Calculated properties

Compound  Case  Functional  Remark  Transition-state interatomic distance of the H–N bond made in the reaction [Å]  Transition-state interatomic distance of the Ga–O bond made in the reaction [Å]  TS bond length of the O–H bond that is cleaved [Å]  TS bond length of the Ga–N bond that is cleaved [Å]  ν_i(TS), lower bound [cm-1]
hydroxylated monoclinic HfO2(-111), with 2.3 terminal OH and 2.3 bridging OH per nm²  reaction O-H* + Ga(NMe2)3 → O-Ga(NMe2)2* + HNMe2 (first ligand exchange), 1.31 nm² cell  r²SCAN+rVV10  the reference surface relaxed to a lower form; the surface rearranged as it relaxed  1.42  2.15  1.14  2.05  895